amorphous Al2O3 bearing 7.2 OH groups per square nanometer, O atom (bonded to H and P; accepting an H bond from O, donating an H bond to O) of intact adsorbed BuPO3H2, coverage 0.45 × 10¹⁴ cm⁻² by PBEsol ΔSCF on r2SCAN+rVV10 geometries (remark: its lab check passed, but had no case like this; one small patch, and a learned potential made the glass; the surface is metastable, as it has a lower form) -> binding energy Eb of the oxygen 1s level with respect to the vacuum level of the surface without adsorbates (calibrated to one measured line) 538.34 eV, ΔEB(O 1s) relative to the substrate line 2.30 eV
OH-terminated bixbyite In2O3(111) with a bridging OH density of 3.4 nm⁻², surface O atom (bonded to 3 In, and to Ga of the adsorbate; 0.4 Å below the adsorbate-free surface's top heavy atom) beside the adsorbed product of the step O-H* + GaEt3 → O-GaEt2* + C2H6, coverage 0.56 × 10¹⁴ cm⁻² by PBEsol ΔSCF on r2SCAN+rVV10 geometries (remark: its lab check passed, but had no case like this; the product may have lower forms) -> binding energy Eb of the oxygen 1s level with respect to the vacuum level of the surface without adsorbates (calibrated to one measured line) 534.30 eV, ΔEB(O 1s) relative to the substrate line 0.25 eV